Calculated properties

Ag2O3 [Fdd2, #43], at 300 K by DFT-r2SCAN => cutoff frequency for 50% of the phonon heat transport 68 cm^-1, cutoff frequency for 90% of the phonon heat transport 136 cm^-1
ZnBeSe2 [P3m1, #156] by DFT-r2SCAN (remark: without LO-TO splitting) => maximum zone-center phonon frequency (no LO-TO splitting) 504 cm^-1
CaInGaO4 [Cmcm, #63] by DFT-r2SCAN => optical permittivity ε_opt 3.69, vibrational part of the static dielectric constant 8.46, refractive index 1.92, birefringence magnitude 0.125, sub-bandgap reflectance 0.100, α_e 10.9 Å³ per formula unit
Ba4LuRe2O12 [R-3m, #166] by DFT-r2SCAN => mean on-site force constant Φ_ii of Ba 85 N/m, mean on-site force constant Φ_ii of Lu 240 N/m, mean on-site force constant Φ_ii of Re 674 N/m, mean on-site force constant Φ_ii of O 173 N/m
CaYCuTe3 [P2_1/m, #11], electrons by HSE06 with spin–orbit coupling => thermopower at 600 K for a doping level of 1e+18 cm⁻³ -516 μV/K, thermopower at 600 K for a doping level of 1e+19 cm⁻³ -317 μV/K, thermopower at 600 K for a doping level of 1e+20 cm⁻³ -124 μV/K
Sc2TiO5 [Pnma, #62] by DFT-r2SCAN => mean vibrational wavenumber of the Sc sublattice 251 cm^-1, mean vibrational wavenumber of the Ti sublattice 333 cm^-1, mean vibrational wavenumber of the O sublattice 430 cm^-1
zavaritskite (BiOF), electrons by HSE06 with spin–orbit coupling => thermopower at 600 K for a doping level of 1e+18 cm⁻³ -527 μV/K, thermopower at 600 K for a doping level of 1e+19 cm⁻³ -330 μV/K, thermopower at 600 K for a doping level of 1e+20 cm⁻³ -149 μV/K, thermopower at 600 K for a doping level of 1e+21 cm⁻³ -50 μV/K
CuBSeS [I212121], at 600 K by DFT-r2SCAN => percentage ratio of third-order to harmonic forces under classical thermal sampling 22, 4ph percentage of the scattering rate of heat-carrying modes 13, percentage contribution of tunneling to thermal conductivity 7